DFT results

When an isolated system of one neutral cobalt atom and one neutral technetium atom (most stable electronic state found, E = 0 for the dissociated atoms) is calculated with scalar-relativistic ωB97M-V (remark: not checked against measurements), the V(r = 0.6 Å) is 1002.0 eV, the V(r = 0.7 Å) is 536.3 eV, the V(r = 0.8 Å) is 299.5 eV, the V(r = 0.9 Å) is 173.9 eV, the V(r = 1 Å) is 103.1 eV and the V(r = 1.1 Å) is 60.99 eV. We ran harmonic transition-state theory on r2SCAN+rVV10//rev-vdW-DF2 on the decomposition of adsorbed CH4 to adsorbed CH3 and adsorbed H on the silicon-terminated (10-11) face of hexagonal MoSi2 (remark: the same calculation in rev-vdW-DF2 missed its lab check on barriers) and found that its log10(kf/s⁻¹) at 200 °C is -4.4, its log10(kf/s⁻¹) at 300 °C is -1.9, its log10(kf/s⁻¹) at 400 °C is -0.2, its log₁₀(k_−1/s⁻¹), reverse step, per site with θ = 1 for each reacting adsorbate, T = 300 °C is -4.3 and its log10 of the reaction probability per gas-surface collision at 300 °C is -13.2. We ran DFT (LDA) on Ga/Ta co-substituted Pca2₁ Hf0.5Zr0.5O2 (Ga on 6.25% of cation sites, Ta on 6.25% of cation sites) (unstressed, disorder represented by a single Hf14Zr14Ga2Ta2O64 quasirandom cell) (remark: not checked against measurements) and found that its unit-cell dimension a is 5.196 Å, its b-axis lattice parameter is 4.969 Å and its lattice parameter c is 4.997 Å. We ran HSE06 on r2SCAN geometries on an O atom (bonded to 3 Ga at 1.80 to 2.04 Å) in amorphous Ga-Zn oxide (Ga:Zn = 2:1) (defect-free, quenched sample 2) (remark: such values missed their lab check; a learned potential made the glass) and found that its nuclear quadrupole coupling constant C_Q of ¹⁷O is 4.92 MHz.